| Compound | Symmetry | Case | Method | Mean atomic volume [Å³/atom] |
|---|---|---|---|---|
| HfTiN<sub>2</sub> | P3m1 | - | MACE-MPA-0 (machine-learned potential) | 10.7 |
| BaSrTi2O6 | P4/mmm | -0.75% uniaxial strain along [001] | rigid-ion Morse (force field) | 12.4 |
| Ba<sub>3</sub>In<sub>2</sub>O<sub>5</sub>F<sub>2</sub> | I4/mmm | - | PBE | 17.7 |
| CuZnS<sub>2</sub> | P-4m2 | +1% biaxial strain in the (110) plane | PBE | 19.1 |
| Cu<sub>2</sub>InAlO<sub>5</sub> | P6<sub>3</sub>/mmc | - | MACE-MPA-0 (machine-learned potential) | 11.6 |
| Ir<sub>2</sub>Se<sub>3</sub> (iridium sesquiselenide) | Pbcn | -1.5% biaxial strain in the (001) plane | SevenNet-0 (machine-learned potential) | 18.4 |
| ThCr2Si2-type LaPd<sub>2</sub>As<sub>2</sub> | - | - | r2SCAN | 19.6 |
| NiPdGeSi | Pm | - | PET-OMat-S (machine-learned potential) | 14.3 |